Zr3Pd2PtGa3 intermetallic (No. 174) by DFT (r2SCAN) -> D(E_F) with spin-orbit interaction 0.38 per eV per atom
La8CoRh2 intermetallic (No. 12) by DFT (r2SCAN) -> Rh 4d PDOS per atom integrated over occupied states 8.3, centre of gravity of the occupied Rh 4d states with respect to the Fermi energy -2.62 eV